{"compound": "ZrBr3", "space_group": "P63/mcm", "system": "+0.8% biaxial strain in the (11-20) plane", "method": "optB88-vdW", "strain energy per atom [meV/atom]": 0.788, "average in-plane stress (tensile positive) [GPa]": 0.437}
{"compound": "boron nitride", "space_group": "P6_3/mmc", "system": "biaxially strained by -0.5% in the (0001) plane", "method": "DFT-LDA", "remark": "doubtful", "hole conductivity effective mass (directional harmonic mean) [m0]": 1.082}
{"compound": "MnPt3O8", "space_group": "C2/m", "system": "biaxially strained by +1.5% in the (001) plane", "method": "DFT (PBE)", "largest on-site spin moment [Bohr magnetons]": 2.738, "strain energy per atom [meV/atom]": 3.781, "average in-plane stress (tensile positive) [GPa]": 3.765, "density of states within about 0.4 eV of the Fermi energy [states/eV per atom]": 0.277, "spin polarization P close to the Fermi level [%]": 20.06}
{"compound": "ordered SnS0.5Se0.5", "space_group": "Amm2", "system": "under 0.5 GPa pressure", "method": "rVV10", "longest Sn–neighbour distance in the first coordination sphere [angstrom]": 3.010, "relative volume variation [%]": -1.417}
{"compound": "Ti3MoCN", "space_group": "Imm2", "system": "under uniaxial strain of +3% in the [010] direction", "method": "DFT (PBEsol)", "mean atomic volume [Å³ per atom]": 13}
{"compound": "PdPtNi2", "space_group": "P4mm", "method": "MACE-MPA-0 (machine-learned potential)", "elastic stiffness coefficient c44 [GPa]": 107.0, "isotropic Poisson ratio (VRH)": 0.331, "longitudinal wave speed c_L in a polycrystal [km s⁻¹]": 4.887, "aggregate shear-wave velocity V_S [km s⁻¹]": 2.454, "Debye temperature derived from elastic moduli [K]": 345.3}
{"compound": "ordered GaAs0.5Sb0.5", "space_group": "R3m", "system": "under uniaxial strain of +4.5% in the [0001] direction", "method": "r2SCAN meta-GGA", "average strain perpendicular to the loading direction [%]": -0.715}
{"compound": "HfSi2O6", "space_group": "C222", "method": "DFT (PBE)", "remark": "without LO-TO splitting", "ω_max(Γ) [cm^-1]": 1128}
{"compound": "ordered Si0.5Ge0.5", "space_group": "R-3m", "system": "+3% biaxial strain parallel to (10-10), zero out-of-plane strain", "method": "DFT (PBE)", "strain energy per atom [meV/atom]": 21.75, "average in-plane stress (tensile positive) [GPa]": 4.899}
{"compound": "WMoS4", "system": "sheet, +1% biaxial strain in its plane", "method": "DFT (PBEsol)", "computed E_g [eV]": 1.7}
{"compound": "SnSi5C6", "space_group": "P3m1", "method": "DFT (PBEsol)", "conduction-band effective mass [m0]": 0.41}
{"compound": "disodium peroxide", "space_group": "P-62m", "system": "biaxially strained by -0.8% in the (11-20) plane", "method": "PBE0@PBE", "computed E_g [eV]": 4.6}
{"compound": "RuCoNi", "space_group": "P3m1", "method": "DFT (PBEsol)", "mean atomic volume [Å³ per atom]": 12}
{"compound": "In3Li5O4", "space_group": "C2/m", "method": "DFT (PBE)", "formation energy from the elements [eV atom⁻¹]": -1.2}
{"compound": "Ta2NbN3", "space_group": "P-62m", "method": "AM05", "density of states within about 0.4 eV of the Fermi energy [states/eV per atom]": 0.081}
{"compound": "B-Nb2O5", "space_group": "C2/c", "system": "-1.5% uniaxial strain along [100]", "method": "DFT (PBEsol)", "remark": "doubtful", "hole conductivity effective mass (directional harmonic mean) [m0]": 3.270}